1. Cu2HgSnTe3S in Cm, electrons: HSE06+SOC thermopower S with 1e+18 carriers/cm³ at 300 K -278 uV/K, thermopower S with 1e+19 carriers/cm³ at 300 K -120 uV/K, thermopower S with 1e+20 carriers/cm³ at 300 K -38 uV/K
2. Ba4AgSb3O12 in Im-3m, valence-band holes: r2SCAN+SOC (remark: The undoped crystal's own electrons and holes change the coefficient by 10 μV/K or more up to 10¹⁹ per cm³ at 600 K and up to 10²⁰ at 900 K, and the second set's often at heavier doping and lower temperature too. Those values, of which some even have their sign reversed, hang on the gap, and on giving electrons and holes the same relaxation time. r2SCAN usually makes a gap too narrow. HSE06 gives these bands a gap of 1.23 eV) thermopower S with 1e+18 carriers/cm³ at 300 K 603 uV/K, thermopower S with 1e+19 carriers/cm³ at 300 K 407 uV/K, thermopower S with 1e+20 carriers/cm³ at 300 K 218 uV/K, thermopower S with 1e+21 carriers/cm³ at 300 K 92 uV/K
3. Sr3Al2MoO9 in P-3m1, valence-band holes: r2SCAN+SOC thermopower S with 1e+18 carriers/cm³ at 300 K 598 uV/K, thermopower S with 1e+19 carriers/cm³ at 300 K 402 uV/K, thermopower S with 1e+20 carriers/cm³ at 300 K 227 uV/K, thermopower S with 1e+21 carriers/cm³ at 300 K 127 uV/K
4. Pu2C3-type diyttrium tricarbide, negative charge carriers (e⁻): r2SCAN+SOC (remark: The undoped crystal's own electrons and holes change the coefficient by 10 μV/K or more up to 10²¹ per cm³ at 300 K, up to 10²¹ at 600 K and up to 10²¹ at 900 K, and the second set's often at heavier doping and lower temperature too. Those values hang on the overlap, and on giving electrons and holes the same relaxation time. r2SCAN can close a real gap. HSE06 gives these bands no gap) thermopower S with 1e+18 carriers/cm³ at 300 K -16 uV/K, thermopower S with 1e+19 carriers/cm³ at 300 K -16 uV/K, thermopower S with 1e+20 carriers/cm³ at 300 K -19 uV/K, thermopower S with 1e+21 carriers/cm³ at 300 K -30 uV/K
5. Na2PdSe2 in Cmc2_1, valence-band holes: r2SCAN+SOC (remark: The undoped crystal's own electrons and holes change the coefficient by 10 μV/K or more up to 10¹⁹ per cm³ at 900 K, and the second set's often at heavier doping and lower temperature too. Those values, of which some even have their sign reversed, hang on the gap, and on giving electrons and holes the same relaxation time. r2SCAN usually makes a gap too narrow. HSE06 gives these bands a gap of 1.54 eV) thermopower S with 1e+18 carriers/cm³ at 300 K 584 uV/K, thermopower S with 1e+19 carriers/cm³ at 300 K 388 uV/K, thermopower S with 1e+20 carriers/cm³ at 300 K 207 uV/K, thermopower S with 1e+21 carriers/cm³ at 300 K 90 uV/K
6. HfZrGe2O8 in I-4m2, holes: HSE06+SOC thermopower S with 1e+18 carriers/cm³ at 300 K 730 uV/K, thermopower S with 1e+19 carriers/cm³ at 300 K 532 uV/K, thermopower S with 1e+20 carriers/cm³ at 300 K 337 uV/K, thermopower S with 1e+21 carriers/cm³ at 300 K 157 uV/K
7. Cu2MgTiSe4 in I-42m, valence-band holes: r2SCAN+SOC (remark: The undoped crystal's own electrons and holes change the coefficient by 10 μV/K or more up to 10¹⁸ per cm³ at 600 K and up to 10¹⁹ at 900 K, and the second set's often at heavier doping and lower temperature too. Those values hang on the gap, and on giving electrons and holes the same relaxation time. r2SCAN usually makes a gap too narrow. HSE06 gives these bands a gap of 1.71 eV) thermopower S with 1e+18 carriers/cm³ at 300 K 688 uV/K, thermopower S with 1e+19 carriers/cm³ at 300 K 490 uV/K, thermopower S with 1e+20 carriers/cm³ at 300 K 300 uV/K, thermopower S with 1e+21 carriers/cm³ at 300 K 133 uV/K
8. Ga2Al2As2O9 in Pbam, valence-band holes: HSE06+SOC thermopower S with 1e+18 carriers/cm³ at 300 K 747 uV/K, thermopower S with 1e+19 carriers/cm³ at 300 K 549 uV/K, thermopower S with 1e+20 carriers/cm³ at 300 K 354 uV/K, thermopower S with 1e+21 carriers/cm³ at 300 K 179 uV/K
9. BaSrAg2As2 in P-3m1, valence-band holes: HSE06+SOC thermopower S with 1e+18 carriers/cm³ at 300 K 263 uV/K, thermopower S with 1e+19 carriers/cm³ at 300 K 125 uV/K, thermopower S with 1e+20 carriers/cm³ at 300 K 56 uV/K
10. CaP3 (calcium triphosphide) in P-1, negative charge carriers (e⁻): HSE06+SOC thermopower S with 1e+18 carriers/cm³ at 300 K -279 uV/K, thermopower S with 1e+19 carriers/cm³ at 300 K -117 uV/K, thermopower S with 1e+20 carriers/cm³ at 300 K -34 uV/K
11. Sc2SeS2 in Immm, valence-band holes: r2SCAN+SOC thermopower S with 1e+18 carriers/cm³ at 300 K 432 uV/K, thermopower S with 1e+19 carriers/cm³ at 300 K 252 uV/K, thermopower S with 1e+20 carriers/cm³ at 300 K 141 uV/K, thermopower S with 1e+21 carriers/cm³ at 300 K 55 uV/K
12. Li3TaO4 (trilithium tantalate) in P2/c, negative charge carriers (e⁻): r2SCAN+SOC thermopower S with 1e+18 carriers/cm³ at 300 K -721 uV/K, thermopower S with 1e+19 carriers/cm³ at 300 K -523 uV/K, thermopower S with 1e+20 carriers/cm³ at 300 K -325 uV/K, thermopower S with 1e+21 carriers/cm³ at 300 K -133 uV/K
13. Ag2GeTe3 in Cmc2_1, negative charge carriers (e⁻): r2SCAN+SOC (remark: The undoped crystal's own electrons and holes change the coefficient by 10 μV/K or more up to 10¹⁹ per cm³ at 600 K and up to 10²⁰ at 900 K, and the second set's often at heavier doping and lower temperature too. Those values hang on the gap, and on giving electrons and holes the same relaxation time. r2SCAN usually makes a gap too narrow. HSE06 gives these bands a gap of 0.44 eV) thermopower S with 1e+18 carriers/cm³ at 300 K -194 uV/K, thermopower S with 1e+19 carriers/cm³ at 300 K -143 uV/K, thermopower S with 1e+20 carriers/cm³ at 300 K -118 uV/K, thermopower S with 1e+21 carriers/cm³ at 300 K -43 uV/K
14. Ag5(AsO4)F2 in Amm2, electrons: r2SCAN+SOC (remark: The undoped crystal's own electrons and holes change the coefficient by 10 μV/K or more up to 10¹⁹ per cm³ at 300 K, up to 10¹⁹ at 600 K and up to 10²⁰ at 900 K, and the second set's often at heavier doping and lower temperature too. Those values hang on the gap, and on giving electrons and holes the same relaxation time. r2SCAN usually makes a gap too narrow. HSE06 gives these bands a gap of 1.15 eV) thermopower S with 1e+18 carriers/cm³ at 300 K -86 uV/K, thermopower S with 1e+19 carriers/cm³ at 300 K -116 uV/K, thermopower S with 1e+20 carriers/cm³ at 300 K -51 uV/K
15. Ag3WO3F3 in R3, negative charge carriers (e⁻): r2SCAN+SOC thermopower S with 1e+18 carriers/cm³ at 300 K -446 uV/K, thermopower S with 1e+19 carriers/cm³ at 300 K -253 uV/K, thermopower S with 1e+20 carriers/cm³ at 300 K -92 uV/K, thermopower S with 1e+21 carriers/cm³ at 300 K -24 uV/K
16. Cu2CdIn2Se5 in Cm, negative charge carriers (e⁻): HSE06+SOC thermopower S with 1e+18 carriers/cm³ at 300 K -174 uV/K, thermopower S with 1e+19 carriers/cm³ at 300 K -63 uV/K
17. Ca3Rh(CN)3 in P63/m, electrons: r2SCAN+SOC (remark: The undoped crystal's own electrons and holes change the coefficient by 10 μV/K or more up to 10¹⁹ per cm³ at 900 K, and the second set's often at heavier doping and lower temperature too. Those values hang on the gap, and on giving electrons and holes the same relaxation time. r2SCAN usually makes a gap too narrow. HSE06 gives these bands a gap of 1.29 eV) thermopower S with 1e+18 carriers/cm³ at 300 K -471 uV/K, thermopower S with 1e+19 carriers/cm³ at 300 K -276 uV/K, thermopower S with 1e+20 carriers/cm³ at 300 K -108 uV/K, thermopower S with 1e+21 carriers/cm³ at 300 K -26 uV/K
18. RbErS2 in R-3m, holes: HSE06 hybrid DFT thermopower S with 1e+18 carriers/cm³ at 300 K 564 uV/K, thermopower S with 1e+19 carriers/cm³ at 300 K 367 uV/K, thermopower S with 1e+20 carriers/cm³ at 300 K 182 uV/K, thermopower S with 1e+21 carriers/cm³ at 300 K 41 uV/K
19. Al3O3(PO4) in R3m, electrons: r2SCAN+SOC thermopower S with 1e+18 carriers/cm³ at 300 K -387 uV/K, thermopower S with 1e+19 carriers/cm³ at 300 K -198 uV/K, thermopower S with 1e+20 carriers/cm³ at 300 K -60 uV/K
20. Li2ZrF6 (dilithium hexafluorozirconate) in C2/c, valence-band holes: HSE06+SOC (remark: The holes are so heavy that they may hop rather than move in bands, which the calculation assumes) thermopower S with 1e+18 carriers/cm³ at 300 K 749 uV/K, thermopower S with 1e+19 carriers/cm³ at 300 K 551 uV/K, thermopower S with 1e+20 carriers/cm³ at 300 K 353 uV/K, thermopower S with 1e+21 carriers/cm³ at 300 K 162 uV/K
21. Ba3InRhO6 in R-3c, negative charge carriers (e⁻): r2SCAN+SOC thermopower S with 1e+18 carriers/cm³ at 300 K -400 uV/K, thermopower S with 1e+19 carriers/cm³ at 300 K -209 uV/K, thermopower S with 1e+20 carriers/cm³ at 300 K -65 uV/K, thermopower S with 1e+21 carriers/cm³ at 300 K -14 uV/K
22. InNb3O9 in P2_1, valence-band holes: HSE06+SOC (remark: The holes are so heavy that they may hop rather than move in bands, which the calculation assumes) thermopower S with 1e+18 carriers/cm³ at 300 K 767 uV/K, thermopower S with 1e+19 carriers/cm³ at 300 K 568 uV/K, thermopower S with 1e+20 carriers/cm³ at 300 K 370 uV/K, thermopower S with 1e+21 carriers/cm³ at 300 K 176 uV/K
23. C6H5NO7PbS in P-1, holes: HSE06+SOC thermopower S with 1e+18 carriers/cm³ at 300 K 628 uV/K, thermopower S with 1e+19 carriers/cm³ at 300 K 430 uV/K, thermopower S with 1e+20 carriers/cm³ at 300 K 236 uV/K, thermopower S with 1e+21 carriers/cm³ at 300 K 66 uV/K
24. Zr(HPO3)2 (zirconium phosphite) in P-3, valence-band holes: r2SCAN+SOC thermopower S with 1e+18 carriers/cm³ at 300 K 669 uV/K, thermopower S with 1e+19 carriers/cm³ at 300 K 470 uV/K, thermopower S with 1e+20 carriers/cm³ at 300 K 274 uV/K, thermopower S with 1e+21 carriers/cm³ at 300 K 94 uV/K